Q: What does DFT-PBEsol give for NbVB2C in R3m?
A: The shear modulus G is 192 GPa and the modulus of elasticity in tension is 476 GPa.

Task: estimate the DFT-r2SCAN result for orthorhombic IrCoSb6 in Pccm, #49.
Answer: shear modulus G 67 GPa and modulus of elasticity in tension 163 GPa

Q: What does r2SCAN+U give for rhombohedral Pd3Ni5O12 in R3, #146?
A: The shear modulus G is 89 GPa and the modulus of elasticity in tension is 233 GPa.

Task: estimate the DFT-r2SCAN result for orthorhombic Co3Ca2SrN3 in Cmmm, #65.
Answer: shear modulus G 57 GPa and modulus of elasticity in tension 142 GPa